formula	symmetry	system	theory	remark	surface formation energy [J m⁻²]
InIrO4(001)	P2_1/c	7.8 Å thick layer	PBEsol	-	1.47
In2Ti6N(10-10)	P-3m1	10.2 Å thick layer	HSE12s	doubtful: it includes the strain energy of another functional's geometry	1.74